Simulation summary

| Crystal | System | Method | Remark | min. d(Mo–Ru), adsorbate Mo to surface Ru [angstrom] | min. d(Cl–Ru), adsorbate Cl to surface Ru [angstrom] | min. d(O–Ru), adsorbate O to surface Ru [angstrom] | Largest adsorption-induced change in Mo-Cl bond length [angstrom] | Largest adsorption-induced change in Mo-O bond length [angstrom] |
|---|---|---|---|---|---|---|---|---|
| MoO2Cl2/Ru(10-10), clean surface | coverage 1.09 per nm², intact | r²SCAN+rVV10 | at best metastable, as a reacted form is lower in r2SCAN+rVV10 | 2.54 | 2.49 | 1.97 | 0.357 | 0.253 |